Q: What does PBEsol give for Al$_4$GaN$_5$ in I4/m?
A: The Debye temperature derived from elastic moduli is 1052 K.

Q: What does PBEsol give for WAl$_2$O$_6$ in P$\bar{3}$1m?
A: The Debye temperature derived from elastic moduli is 800.6 K.

Q: What does r²SCAN give for Rb$_2$SiH$_5$F in I4mm?
A: The Debye temperature derived from elastic moduli is 259.1 K.

Q: What does r²SCAN give for Pb$_2$NiBa in Cmcm?
A: The Debye temperature derived from elastic moduli is 177.5 K.

Task: estimate the PBEsol result for AuLaO$_3$ in Ama2 (on the lattice of LaCuO3).
Answer: Debye temperature derived from elastic moduli 347.2 K

Task: estimate the HSEsol+SOC result for Na$_3$ClBr$_2$ in P$\bar{3}$m1.
Answer: Debye temperature derived from elastic moduli 244.3 K

Task: estimate the BEEF-vdW result for Al$_4$Cu$_2$Ni in Cmmm.
Answer: Debye temperature derived from elastic moduli 522.7 K

Q: What does PBEsol give for AuMgF$_5$ in P$\bar{1}$?
A: The Debye temperature derived from elastic moduli is 262.3 K.

Task: estimate the MACE-MPA-0+D3(BJ) (machine-learned potential) result for AuYSrS$_3$ in C2/m.
Answer: Debye temperature derived from elastic moduli 273.8 K

Task: estimate the r²SCAN result for InSe$_2$ in P1.
Answer: Debye temperature derived from elastic moduli 134.9 K

Q: What does r²SCAN give for Al$_2$GaAs$_3$ in P3m1?
A: The Debye temperature derived from elastic moduli is 379.3 K.

Task: estimate the PBEsol result for InAuAg$_2$ in P4/mmm (on the lattice of Ni2AuIn).
Answer: Debye temperature derived from elastic moduli 254.6 K

Task: estimate the PBEsol result for half-Heusler BiNiEr.
Answer: Debye temperature derived from elastic moduli 242.6 K

Q: What does PBEsol give for V$_6$Ti$_2$Zr in C2/m?
A: The Debye temperature derived from elastic moduli is 297.6 K.

Q: What does r²SCAN give for InBa$_2$O$_3$Br in P4/nmm?
A: The Debye temperature derived from elastic moduli is 282.6 K.

Q: What does PET-OMat-S (machine-learned potential) give for B$_3$AlP$_3$As in Pmm2?
A: The Debye temperature derived from elastic moduli is 689.2 K.